[r2SCAN meta-GGA] MgCdZn2Te4 (I-42m): calculated bandgap energy = 1.77 eV
[HSE06 hybrid DFT] BiMgO3 (R3): calculated bandgap energy = 1.98 eV